Computed values

Q: What does r2SCAN-L give for a neutral H vacancy (site 2 of 2) in RbH4VO2F4 (C2/c) (24-atom cell)?
A: The M_tot per cell is 3 μB and the max. atomic spin moment ms is 1.809 μB.

Task: estimate the HISS result for the (10-10) surface of Ga5RhZr3 (P-62m, No. 189) (22.9 Å film).
Answer: DOS within ~0.2 eV of EF 0.254 states/eV per atom

Task: estimate the DFT-r2SCAN result for the (11-20) surface of Ga2CuNi3Zr2 (P3m1, No. 156) (4.1 Å film).
Answer: surface energy γ 1.95 J/m2

Task: estimate the BEEF-vdW result for the (11-20) surface of AlIn4N2As3 (R3m, No. 160) (7.8 Å film) (remark: doubtful: it includes the strain energy of another functional's geometry).
Answer: surface energy γ 0.37 J/m2

Task: estimate the DFT-HSE06 result for Ru2Cr (C2/m, No. 12).
Answer: DOS within ~0.2 eV of EF 0.650 states/eV per atom

Q: What does HISS give for Ga8Co4Mg4CaSr2Ba (I4/mmm, No. 139)?
A: The DOS within ~0.4 eV of EF is 0.403 states/eV per atom.

Task: estimate the DFT-PBEsol result for GaAlAg4 (P321, No. 150).
Answer: DOS within ~0.4 eV of EF 0.285 states/eV per atom and energy relative to the composition-weighted average of Ag2Al and Ag2Ga in their P-62m forms 0.016 meV atom⁻¹

Task: estimate the DFT-PBEsol result for the (001) surface of Ga2InSc2N5 (C2/m, No. 12) (9.9 Å film).
Answer: surface energy γ 1.90 J/m2

Q: What does PET-OMat-S (machine-learned potential) give for Ti3Hf4C2N5 (R3m, No. 160)?
A: The bulk modulus B0 is 241 GPa.

Task: estimate the HSE12s result for the (11-20) surface of InB3N4 (P3m1) (5.5 Å film) (remark: doubtful: this k-mesh is coarse for a metal).
Answer: ionization energy 5.72 eV

Task: estimate the HSEsol result for the (010) surface of In3AlN3P (Cm) (10.7 Å film).
Answer: CBM depth below vacuum 4.03 eV

Task: estimate the DFT-r2SCAN result for Mg2STe (I-42d).
Answer: bulk modulus B0 48 GPa

Q: What does DFT-r2SCAN give for Mg substituting for Ti (next to 12 Mn and 4 Ti) in Ti3Mn8Ga (P3m1) (1 in 9)?
A: The DOS within ~0.4 eV of EF is 1.011 states/eV per atom.

Task: estimate the optPBE-vdW result for a Ru atom occupying a Co lattice site in Co2CaSiP (I4mm, No. 107) (1 in 10).
Answer: DOS within ~0.4 eV of EF 0.587 states/eV per atom

Q: What does HSEsol give for Au8TaZr (Cmmm, No. 65)?
A: The DOS within ~0.4 eV of EF is 0.413 states/eV per atom.

Task: estimate the DFT-r2SCAN result for Sc2Fe4SiGeC2 (Amm2).
Answer: cell volume per atom 12.3 Å^3/atom